amorphous In-Ga-Zn oxide (In:Ga:Zn = 1:1:4), O atom (neighbours Zn at 1.90 Å (which has 3 O), Zn at 1.97 Å (4 O), Zn at 1.98 Å (4 O), Zn at 2.25 Å (5 O); 2.46 Å from the defect) at interstitial H (charge 0; as H on metal; nearest metals Zn at 1.7 Å, In at 2.0 Å, Zn at 2.7 Å, In at 2.8 Å and Zn at 3.2 Å); LAK on r2SCAN geometries (remark: a learned potential made the glass; the structure isn't a minimum in HSE06; this form is never the stable one in HSE06); ¹⁷O a_iso -23.5 MHz; smallest-magnitude principal value of the ¹⁷O hyperfine tensor -4.1 MHz; ¹⁷O hyperfine principal value (intermediate in magnitude) -4.2 MHz; largest-magnitude principal value of the ¹⁷O hyperfine tensor -62.0 MHz
gas-phase reaction GePhCl3 → GeCl3 + Ph; PBE0-D3(BJ); Ge-L bond length in the reactant (L = leaving ligand, bound through C) 1.915 angstrom; overall Wiberg-Mayer bond order between the leaving ligand and the rest of the complex 0.86; relaxed bond stiffness (inverse compliance) of the bond being cleaved 288 N/m; Q_Bader(L), L = leaving ligand, reactant geometry -0.26 e; vertical bond dissociation energy, electronic energy only 369 kJ mol⁻¹